Calculated properties

Calculations on CF₃C(O)CC(CF₃)O* → CF₂C(O)CC(CF₃)O* + F* on Al/Cu-terminated θ-CuAl₂(101) with rev-vdW-DF2 (remark: not checked against measurements) yield a reaction energy with each species adsorbed separately of -1.38 eV.

Calculations on the Pt_{Zr} defect in HfZrO₄ (hafnium zirconate) [Cmmm, #65] with DD-RSH-CAM yield a nearest-neighbour Pt–O distance, charge state -2 of 2.20 Å, a Δr(Pt) from the lattice site, q = -2 of 0.00 Å, a nearest-neighbour Pt–O distance, charge state -4 of 1.97 Å and a Δr(Pt) from the lattice site, q = -4 of 1.33 Å.

With optB88-vdW on rev-vdW-DF2 geometries, we obtain for an ordered monolayer of the phosphonic acid C18H39O3P (R-PO(OH)2 → RPO3* + H2, R = octadecyl) on bare (111)-oriented iridium surface (coverage 4.49 molecules nm⁻², 2 per surface cell) (remark: not checked against measurements; noisy by about 0.05 eV) a bare-substrate work function of 5.77 eV.

With PBE0-D3(BJ)//ωB97X-D3(BJ), we obtain for the gas-phase dissociative ionization e⁻ + AsMe2(NEtMe) → AsMe2 + NEtMe⁺ (rearranged) + 2 e⁻ (remark: not checked against measurements) a 0 K thermochemical threshold energy of 7.55 eV.

Calculations on polar orthorhombic HfO₂ (space group 29) with cation-site Sr at 6.25% and compensating O vacancies on 3.12% of the O sublattice (uniform switching with polar-spacer interchange, (001) film, ε_biax = -2%, one quasirandom Hf₃₀Sr₂O₆₂ cell) with DFT-LDA (remark: not checked against measurements) yield an energy barrier for polarization reversal of 76.5 meV per formula unit, an energy of the switched state referenced to the as-built state, dopants staying on the same sites of 68.9 meV per formula unit and a Ps along c (ΔP/2) of 53.8 μC/cm².

Calculations on a Zn atom (bonded to 4 O; 3.66 Å from the defect) at an O vacancy with two H 3.6 and 3.9 Å away (charge +2; as one H on metal and a hydroxyl; the missing O was bonded to 1 In and 3 Zn; the metals nearest to the vacant site are Zn at 1.7 Å, Zn at 2.2 Å, Zn at 2.2 Å, In at 2.5 Å and Zn at 3.0 Å) in amorphous In-Ga-Zn oxide (In:Ga:Zn = 2:1:3) with DFT (r2SCAN) (remark: not checked against measurements; a learned potential made the glass; without the cell's charged background, about 0.2 eV higher per unit of positive charge; with the core hole its sign may differ) yield an initial-state Zn 1s binding energy relative to the average for zinc in the defect-free film of 0.63 eV and an initial-state Zn 1s core-level binding energy shift relative to the same atom in the defect-free structure of -0.17 eV.

Calculations on an O atom (bonded to 1 In, 1 Ga and 1 Zn at 1.89 to 2.09 Å) in amorphous indium gallium zinc oxide with an atomic ratio of In:Ga:Zn = 3:1:1 (quenched structure 6, no defects) with r2SCAN with semicore states (remark: such values missed their lab check; a learned potential made the glass) yield a nuclear quadrupole coupling constant C_Q of ¹⁷O of 4.81 MHz.

With transition-state theory with Eckart tunneling on CCSD(T)//ωB97X-D3(BJ), we obtain for the reaction of Ti(OH)I₃ with H₂O to form Ti(OH)₂I₂ and HI in the gas phase (remark: the same calculation in ωB97M-V missed its lab check on rates; a structure keeps a stray imaginary mode; its basis overbinds saddles with such heavy atoms, so the barrier is probably too low) a log₁₀ of the second-order rate constant (cm³ molecule⁻¹ s⁻¹) in the infinite-pressure limit at 100 °C of -19.2, a log₁₀ of the second-order rate constant (cm³ molecule⁻¹ s⁻¹) in the infinite-pressure limit at 200 °C of -18.0, a log₁₀ of the second-order rate constant (cm³ molecule⁻¹ s⁻¹) in the infinite-pressure limit at 300 °C of -17.1 and a log₁₀ of the second-order rate constant (cm³ molecule⁻¹ s⁻¹) in the infinite-pressure limit at 400 °C of -16.5.